When V2Pt2SSe7 [#156] is calculated with DFT-LDA (remark: doubtful: it includes the strain energy of another functional's geometry), the energy of formation is -0.50 eV per atom.
When TiTaCN [P3m1] is calculated with GGA-PBE, the energy of formation is -0.75 eV per atom.
When GaBSb2 [#160] is calculated with GGA-PBEsol, the energy of formation is 0.30 eV per atom.
We ran rSCAN on Ag3SBr [#146] (remark: doubtful: it includes the strain energy of another functional's geometry) and found that its energy of formation is -0.28 eV per atom.
When TaNbO5 [#10] is calculated with rSCAN (remark: doubtful: it includes the strain energy of another functional's geometry), the energy of formation is -2.93 eV per atom.
Experimentally, CuSe (P63/mmc) has a formation enthalpy of -39.5 kJ/mol (298 K). We ran PBE+D3(BJ) on klockmannite CuSe and found that its energy of formation is -0.06 eV per atom.
When CuGaSeTe [#8] is calculated with PBE+SOC (remark: doubtful: it includes the strain energy of another functional's geometry), the energy of formation is -0.08 eV per atom.
When AgLiBi2O6 [#146] is calculated with PBEsol+D3(BJ), the energy of formation is -0.99 eV per atom.
In experiments on ZrC (Fm-3m), the formation enthalpy is -48.5 kcal/mol (298 K). When ZrC [#166] is calculated with AM05, the energy of formation is 0.23 eV per atom.
We ran SevenNet-0 (machine-learned potential) on ordered Mg0.5Zn0.5S [#166] and found that its energy of formation is -0.95 eV per atom.
When W2Co3Si [#194] is calculated with GGA-PBE, the energy of formation is -0.29 eV per atom.
We ran revPBE on ordered Mg0.5Zn0.5O [#160] (remark: doubtful: it includes the strain energy of another functional's geometry) and found that its energy of formation is -1.87 eV per atom.
We ran AM05 on SnSi4Ge5 [I-4] (remark: doubtful: it includes the strain energy of another functional's geometry) and found that its energy of formation is 0.03 eV per atom.
We ran revTPSS on ordered TiGe0.25Si1.75 [#5] (remark: doubtful: it includes the strain energy of another functional's geometry) and found that its energy of formation is -0.70 eV per atom.
When ordered Mg0.4Cd0.6O [#44] is calculated with optB88-vdW, the energy of formation is -1.91 eV per atom.
We ran rVV10 on CdNiCl4 [#12] and found that its energy of formation is -1.04 eV per atom.